First-principles data

[HSE06 hybrid DFT] monoclinic ordered K0.25Na0.25Li0.5BeP (C2/m): mean bond length at the Na site for 12-fold coordination = 3.240 Å, mean bond length at the K site for 12-fold coordination = 3.253 Å